Calculated properties

## reaction Ru(C2H5)Cp(CO)2* → RuCp(CO)2* + C2H5* on Ru(0001) precovered with 5.0 O per nm², periodic surface cell of 1.59 square nanometres
harmonic transition-state theory on rev-vdW-DF2 results
remark: this method missed its lab check on clean surfaces' barriers; the barrier may be too high, as the path starts above the reactants' lowest state; may be too fast, as any rise to the separated fragments isn't counted
log10 of the forward rate constant in s⁻¹ at 200 °C: 5.7
log10 of the forward rate constant in s⁻¹ at 300 °C: 6.9
log10 of the forward rate constant in s⁻¹ at 400 °C: 7.8

## the reaction CH3CH2OH* → CH3CHOH* + H* on Rh(111) precovered with 1.3 hfac per nm², 1.57 nm² cell, hfac: hexafluoroacetylacetonate
harmonic transition-state theory on r²SCAN+rVV10//rev-vdW-DF2 results
remark: the same calculation in rev-vdW-DF2 missed its lab check on clean surfaces' barriers; the slab's lower magnetic state isn't used
log10 of the forward rate constant in s⁻¹ at 200 °C: 5.6
log10 of the forward rate constant in s⁻¹ at 300 °C: 6.9
log10 of the forward rate constant in s⁻¹ at 400 °C: 7.8
log10 of the reverse rate constant in s⁻¹ at 300 °C, per site at unit coverages: 5.8

## *NH3 → *NH2 + *H on the Al/Ru-terminated RuAl(110) facet
harmonic transition-state theory on optB88-vdW//rev-vdW-DF2 results
remark: the same calculation in rev-vdW-DF2 missed its lab check on barriers
log10 of the forward rate constant in s⁻¹ at 200 °C: 1.4
log10 of the forward rate constant in s⁻¹ at 300 °C: 3.2
log10 of the forward rate constant in s⁻¹ at 400 °C: 4.5
log10 of the reverse rate constant in s⁻¹ at 300 °C, per site at unit coverages: 1.7
log10 of the reactive sticking coefficient at 300 °C: -3.5

## reaction Cu(dmap)2* → Cu(dmap)* + dmap* on Al-terminated θ-CuAl2(001), dmap: 1-dimethylamino-2-propoxide
harmonic transition-state theory on rev-vdW-DF2 results
remark: this method missed its lab check on barriers; a bond is so stretched that an adsorbate may be little more than its pieces
log10 of the forward rate constant in s⁻¹ at 200 °C: 10.7
log10 of the forward rate constant in s⁻¹ at 300 °C: 11.0
log10 of the forward rate constant in s⁻¹ at 400 °C: 11.2

## reaction Pt(C2H5)F5* + H* → PtF5* + C2H6* on the Pt(111) surface
harmonic transition-state theory on optB88-vdW//rev-vdW-DF2 results
remark: the same calculation in rev-vdW-DF2 missed its lab check on barriers; only an estimate, as no saddle converged
log10 of the forward rate coefficient in s⁻¹ per surface site at 200 °C, for unit coverages of the reactants: -4.8
log10 of the forward rate coefficient in s⁻¹ per surface site at 300 °C, for unit coverages of the reactants: -1.5
log10 of the forward rate coefficient in s⁻¹ per surface site at 400 °C, for unit coverages of the reactants: 0.8
log10 of the reverse rate constant in s⁻¹ at 300 °C, per site at unit coverages: 0.1

## MoF6(ads) → MoF5(ads) + F(ads) on Mo3Si(110) (Si termination, Cl precoverage 7.4 nm⁻²), periodic surface cell of 1.35 square nanometres
harmonic transition-state theory on optB88-vdW//rev-vdW-DF2 results
remark: the same calculation in rev-vdW-DF2 missed its lab check on clean surfaces' barriers; the layer rearranges into a higher form than its reference, and a lower one may exist; may be too fast, as any rise to the separated fragments isn't counted
log10 of the forward rate constant in s⁻¹ at 200 °C: 10.6
log10 of the forward rate constant in s⁻¹ at 300 °C: 11.0
log10 of the forward rate constant in s⁻¹ at 400 °C: 11.2

## reaction Al(N(CH3)2)2(dmap)* → Al(N(CH3)2)2* + dmap* on Al-terminated NiAl(100), dmap: 1-dimethylamino-2-propoxide
harmonic transition-state theory on rev-vdW-DF2 results
remark: this method missed its lab check on barriers
log10 of the forward rate constant in s⁻¹ at 200 °C: 8.8
log10 of the forward rate constant in s⁻¹ at 300 °C: 9.6
log10 of the forward rate constant in s⁻¹ at 400 °C: 10.1
log10 of the reverse rate constant in s⁻¹ at 300 °C, per site at unit coverages: 6.8
log10 of the reactive sticking coefficient at 300 °C: 0.0

## the reaction Ir(CH2CHCHCH2)(Cp)* → Ir(Cp)* + CH2CHCHCH2* on Ir(111) precovered with 5.6 NH per nm², 1.61 nm² cell
harmonic transition-state theory on RPBE//rev-vdW-DF2 results
remark: the layer rearranges into a lower form than its reference; the layer has a lower arrangement that the search missed; counts from the reactant's rearranged layer; the top may be too high, as its layer is in a higher form than the reactant's; the search may have missed a lower arrangement of the layer; DFT didn't follow the whole path; may be too fast, as any rise to the separated fragments isn't counted; the reactant is unbound in this method, so this means little
log10 of the forward rate constant in s⁻¹ at 200 °C: -17.1
log10 of the forward rate constant in s⁻¹ at 300 °C: -11.7
log10 of the forward rate constant in s⁻¹ at 400 °C: -7.9